Simulation summary

Formula	Functional	Remark	Result
HfI4 + SiH2Cl2 → Hf(SiHCl2)I3 + HI (silylation, gas phase)	ωB97M-V//ωB97X-D3(BJ)	not checked against measurements	activation enthalpy at 298 K (from separated reactants, singlet path) 174.6 kJ/mol
the gas-phase protolysis WCl6 + CH3SH → W(CH3S)Cl5 + HCl	PBE0-D3(BJ)//ωB97X-D3(BJ) (ωB97X-V for some structures)	the same calculation in ωB97M-V missed its lab check on activation energies	activation enthalpy at 298 K (from separated reactants, singlet path) 72.0 kJ/mol
gas-phase abstraction Ir(EtCp)(CO)2 + CH3 → Ir(cyclo[C(CH2CH2)CHCHCHCH])(CO)2 + CH4	ωB97M-V//ωB97X-D3(BJ)	this method missed its lab check on activation energies	activation enthalpy at 298 K (from separated reactants, doublet path) 53.0 kJ/mol
gas-phase abstraction Ti(CH3CH(CH3)O)4 + CH3 → Ti(CH3CH(CH2)O)(CH3CH(CH3)O)3 + CH4	PBE0-D3(BJ)//ωB97X-D3(BJ)	the same calculation in ωB97M-V missed its lab check on activation energies	activation enthalpy at 298 K (from separated reactants, doublet path) 36.0 kJ/mol